DFT results

| Compound | Symmetry | Theory | Volume [Å³/atom] |
|---|---|---|---|
| stannite Ag2ZnSiS4 | - | r2SCAN | 20.8 |
| Ag3SnF7 | Cm | PBEsol | 14.2 |